HSE06 gives the (010) surface of SrCuBiS3 [P21/m] (7.9 Å film) an EA of 2.91 eV. rVV10 gives silicon-site aluminum (site 2 of 3) in Si₇CGe₆ [R3] (1 in 14) a calculated widest gap in the density of states around E_F of 0.514 eV and a calculated highest occupied to lowest unoccupied eigenvalue gap of 0.000 eV. PBEsol gives oxygen-site selenium (site 3 of 4) in hexagonal YGaO₃ [P6₃cm] (1 in 18) a substitutional energy of 4.36 eV. HSE06 gives a neutral Ca vacancy in Ca2PdCu4Ge3 [P-4m2] (30-atom cell, from the pure elements) (remark: doubtful: it includes the strain energy of another functional's geometry) a defect formation energy of 3.55 eV. r2SCAN gives MgZrRhZn [F4̄3m] a lattice parameter a of 6.456 Å. r2SCAN predicts that palladium-site nickel (4-fold site) in Pd₂Si (dipalladium silicide) [P31m] (1 in 18) has a substitutional energy of 0.31 eV. HSE06 gives K₃BP₂ [C2/c] a calculated band gap of 2.35 eV. HSE06 predicts that neutral interstitial boron in LaAl₄ [I4/mmm] (25-atom cell, La-rich) (remark: doubtful: it includes the strain energy of another functional's geometry) has a defect formation energy of 1.96 eV. HSE06 predicts that NiAg₈ [I4/mmm] (remark: doubtful: it includes the strain energy of another functional's geometry) has a ΔH_f of 0.10 eV atom⁻¹. vdW-DF2 predicts that a neutral Ta-on-Nb antisite (site 2 of 2) in TaNb2MoS8 [Cm] (24-atom cell) has a density of states N(E) averaged over approximately E_F ± 0.4 eV of 0.588 states/eV per atom. PBEsol gives ScHf₂Zn₉ [C2/m] a density of states N(E) averaged over approximately E_F ± 0.4 eV of 0.626 states/eV per atom, a G_H of 58.25 GPa, a Young's modulus (Voigt–Reuss–Hill average) of 148.8 GPa, a Poisson's ratio (Voigt–Reuss–Hill average) of 0.278, an isotropic aggregate V_P of 4.630 km s⁻¹ and a v_t (polycrystal) of 2.570 km s⁻¹. r2SCAN gives a (010)-oriented surface of MnAl₂ [Fddd] (7.9 Å film) a magnetic moment of 0.98 μB/atom. BEEF-vdW predicts that zinc-site rhodium in ZnTe (zinc telluride) [P6₄22] (1 in 12) has a cell spin magnetic moment of 0.993 μB and a highest spin magnetic moment among all atomic sites of 0.539 μB. r2SCAN+D3(BJ) predicts that a (110)-oriented surface of cubic calcium zirconium hexafluoride [Fm3̄m] (12.0 Å film) has a surface energy γ of 0.63 J m⁻². PBEsol predicts that a neutral missing manganese atom in ScMnAsO [P4/nmm] (32-atom cell) (remark: doubtful) has a cell spin magnetic moment of 11.25 μB. PET-OMAD-S (machine-learned potential) predicts that the (110) surface of MgSc2Zn [P4/mmm] (4.7 Å film) has a surface energy γ of 1.16 J m⁻². r2SCAN+D4 predicts that a (112̄0)-oriented surface of CdZn₃Se₂Te₂ [R3m] (8.4 Å film) has a calculated band gap of 2.09 eV. r2SCAN gives V5W3Sn [Imm2] a ΔH_f of 0.04 eV atom⁻¹. r2SCAN+SOC predicts that the (110) surface of Ti2MoCu [P4/mmm] (8.9 Å film) (remark: doubtful: it includes the strain energy of another functional's geometry) has a surface energy γ of 2.18 J m⁻². EV93 gives a (101̄0)-oriented surface of In₂GaN₃ [P3̄m1] (11.1 Å film) a work function of 4.50 eV. optB88-vdW gives a (110)-oriented surface of Ta₂Pd [Fmmm] (13.8 Å film) (remark: doubtful: it includes the strain energy of another functional's geometry) a surface energy γ of 2.59 J m⁻². HSEsol gives a neutral aluminum-on-silicon antisite defect in ScAl₂Si [I4̄m2] (36-atom cell) a density of states N(E) averaged over approximately E_F ± 0.4 eV of 0.310 states/eV per atom. r2SCAN+SOC gives a neutral sulfur-on-selenium antisite defect in ordered CdS₀.₅Se₀.₅ [Pmmn] (32-atom cell, from the pure elements) (remark: doubtful: it includes the strain energy of another functional's geometry) a defect formation energy of -0.15 eV. BEEF-vdW gives germanium-site aluminum in Mn₂CoGe [F4̄3m] (1 in 8) a density of states N(E) averaged over approximately E_F ± 0.4 eV of 1.183 states/eV per atom, a spin polarization near E_F of -35.69 %, a cell spin magnetic moment of 56.8 μB and a highest spin magnetic moment among all atomic sites of 3.086 μB. HSE06+D3 predicts that a 2D sheet of ordered Hf₀.₈Zr₀.₂Se₂ [C2/m] (2 layers) has a calculated band gap of 1.19 eV. HSE12 predicts that a neutral missing magnesium atom in MgLaScIn [F4̄3m] (32-atom cell) has a density of states N(E) averaged over approximately E_F ± 0.4 eV of 0.529 states/eV per atom. MACE-MPA-0 (machine-learned potential) gives Y₂Rh₃Cu [R3̄m] a compression modulus of 124 GPa. r2SCAN predicts that platinum-site antimony in L12 Fe₃Pt (1 in 8) (remark: doubtful: it includes the strain energy of another functional's geometry) has a substitutional energy of 1.50 eV. r2SCAN predicts that a (112̄0)-oriented surface of HfTe [P6̄m2] (5.5 Å film) has a work function of 3.71 eV. r2SCAN gives a (010) surface slab of Li₂PbO₃ (lithium metaplumbate) (about 14 Å thick, with Cr for the outermost Pb) an EA of 4.92 eV. PBEsol gives a (110)-oriented surface of ordered Sr₀.₅Ca₂.₅Zn₂ [P4/mmm] (7.8 Å film) a surface energy γ of 0.64 J m⁻². PBEsol predicts that a (110)-oriented surface of Hf₃TaNi₂ [Fmm2] (8.8 Å film) has a surface energy γ of 2.34 J m⁻².